Simulation summary

## an O vacancy with 2 Y in place of 2 Hf beside it near the interface of monoclinic HfO2(001) on amorphous SiO2, 0.2 Å into the monoclinic HfO2 from interface 1
TASK results
remark: one site in one model; a metastable level in HSE06; the defect moves or rebonds away from this site; involves a charge at which the stack's own anions bond to each other; the same calculation in HSE06 missed its lab check
ε(+2/+1) − E_VBM (monoclinic HfO2): 0.75 eV